Computed values

At the a mean-field microkinetic model on r2SCAN+rVV10//rev-vdW-DF2 (worse than guessing on published processes) level, Mo-on-Mo(110) thermal ALD with a Mo(C5H5)(allyl)(CO)2 dose ahead of each HCOOH dose (doses: 10 Pa for 2 s then 100 Pa for 10 s, with 5 s purges) (remark: this model missed its lab check; the precursor already loosens a ligand as it lands; the model has no sink for the precursor's carbon, so any that stays limits growth; saturation is unsure, as dense layers rebuild the surface; no growth of Mo, with solid C favoured; that may be false, as this functional puts deposition too far uphill) shows a net Mo deposition per ALD cycle at 100 °C of 0.00 atoms/nm², a net Mo deposition per ALD cycle at 200 °C of 0.00 atoms/nm² and a net Mo deposition per ALD cycle at 300 °C of 0.00 atoms/nm².